NiSn(BO3)2 (R-3) by HSE → computed min. direct gap 5.29 eV
TlCuPSe3 (P2_1/c) by strained cells' stresses (r2SCAN+rVV10) → longitudinal elastic stiffness given to AMSET 48 GPa